Sc2Zr2O7 [Cmm2]
functional: DFT (r2SCAN)
magnetic moment: 0.00 μB/atom